According to r2SCAN meta-GGA, Te in place of Ge at the interface of GeO2 on Ge(001) (0.78×10¹⁴ per cm²) (remark: an idealized interface; this method failed its lab check) has a segregation energy (from the interior of Ge) of -1.24 eV and a potential step from the dopant (rise of GeO2's bands against Ge's) of 0.01 eV.